DFT results

Mo1 Se1 Te1 (space group P-6m2), neutral antisite Se on the Mo sublattice (next to 6 Te), 24-atom supercell / rev-vdW-DF2 (remark: doubtful: the moment doesn't fit the electron count, so bands are partly filled on this k-mesh) / calculated gap between filled and empty levels: 0.000 eV
Cu2 Ga1 In1 O4 (11-20) surface (space group P-3m1), t_film = 8.0 Å / PBE / surface energy: 0.70 J/m²
alpha-quartz silicon(IV) oxide, Ga at the Si position, with 16.7% gallium / PBEsol / lattice constant a: 5.016 Å / lattice constant c: 5.548 Å / mean distance from the doped site to its 4 nearest neighbours: 1.822 Å / change in volume per atom: 3.433 %
WMo3S2Se6 (space group Cm) / r2SCAN+D3(BJ) / lattice constant a: 26.41 Å / lattice constant b: 3.266 Å / lattice constant c: 5.656 Å
V2CP MAX phase (11-20) surface, t_film = 4.6 Å / PBEsol / surface energy: 2.84 J/m²
rhombohedral elemental bismuth (space group R-3m), substitutional Sn, with 12.5% tin / PBE / lattice constant a: 4.531 Å / lattice constant c: 12.10 Å / mean distance from the doped site to its 3 nearest neighbours: 3.106 Å / change in volume per atom: -2.636 %
Si2GeSn (space group Pmm2), neutral Sn-on-Si antisite (next to 2 Si and 2 Sn), under +2% of biaxial strain in the (001) plane ({001} on the underlying tetragonal axes), 32-atom cell / LDA / mean outward shift of the defect site's first shell of neighbours: 0.163 Å / largest shift of a host atom: 0.164 Å
γ-TiCu (100) surface, t_film = 9.4 Å / r²SCAN (remark: doubtful: it includes the strain energy of another functional's geometry) / surface energy: 2.25 J/m²
Nb1 S1 Se3 W1 (space group Pmm2), neutral antisite W on the Nb sublattice (next to 6 Se), 24-atom supercell / rVV10 / density of states within about 0.4 eV of the Fermi level: 0.378 states/eV per atom
Ge1 O4 Si1 (space group Pc) / HSE06@PBE / calculated smallest direct gap: 5.984 eV
Co1 Fe2 (space group R32), neutral Co monovacancy, 24-atom supercell, Fe-rich conditions / MACE-MPA-0 (machine-learned potential) / defect formation energy: 1.94 eV
NbMo (space group Cmmm), (010) surface, 4.6 Å film / r²SCAN / density of states within about 0.2 eV of the Fermi level: 1.032 states/eV per atom
SiGe (space group P21/m), Bi substituting for Ge (next to 3 Ge and 1 Si), under -1.2% of biaxial strain in the (001) plane ({110} on the underlying cubic axes), 1 in 16 / SevenNet-l3i5 (machine-learned potential) / substitution energy: 1.12 eV
Li3Sb (space group Fm-3m), (110) surface, 9.3 Å film / optB88-vdW / electron affinity: 3.04 eV [experiment: Li3Sb (hexagonal, P63/mmc): electron affinity = 2.9 eV (n-type photocathode)]
Br4 Cl4 Hf1 Zr1 (space group P2) / LDA (remark: doubtful: it includes the strain energy of another functional's geometry) / energy of mixing from HfZrCl8 and HfZrBr8 in the P2 structure: -6.846 meV/atom
scheelite strontium tungsten oxide (001) surface (space group I4_1/a), t_film = 11.8 Å / WC / ionization potential: 6.89 eV